compound, system, method, remark, initial-state contribution to the O 1s binding energy shift from the average over O atoms in the defect-free film [eV], defect-induced initial-state shift in the O 1s binding energy of the same atom [eV]
amorphous InGaZnO4 generated with a cooling rate of 3 K/ps, "O atom (bonded to 1 In, 1 Ga and 2 Zn; 2.56 Å from the defect) at an O vacancy (charge +2; the missing O was bonded to 2 Ga and 2 Zn; nearest metals Ga at 2.1 Å, Zn at 2.2 Å, Zn at 2.3 Å, Ga at 2.3 Å and In at 3.4 Å)", DFT (r2SCAN), "not checked against measurements; a learned potential made the glass; without the cell's charged background, about 0.2 eV higher per unit of positive charge; with the core hole its sign may differ", 0.89, 0.83